compound & space group & system & functional & result \\
\hline
GeSi2N4 & P21/m & (010) surface, 4.5 Å film & revTPSS & electron affinity 5.1 eV \\
ε-InSe & - & - & PET-MAD-S 1.6+D3(BJ) (machine-learned potential) & volume 29 Å³/atom \\
PdNiSi2 & Pmn21, No. 31 & (1 0 0) facet, t_film = 10.2 Å & DFT-PBE & work function 4.7 eV \\
VCoB2 & I-4m2, No. 119 & (1 0 0) facet, t_film = 5.9 Å & DFT-PBEsol & work function 4.6 eV \\
InAlAsSb & P3m1 & (11-20) surface, 8.6 Å film & DFT-HSE06 & ionization potential 5.4 eV \\
Hf6CN5 & C2/m, No. 12 & (1 0 0) facet, t_film = 6.8 Å & DFT-r2SCAN & density of states within about 0.2 eV of the Fermi level 0.257 states/eV per atom \\
NiPtAg6Cu8 & Pm, No. 6 & - & SevenNet-l3i5 (machine-learned potential) & volume 14 Å³/atom \\
NbSi3C4 & P3m1 & (11-20) surface, 6.3 Å film & DFT-PBEsol & surface energy 2.3 J/m2 \\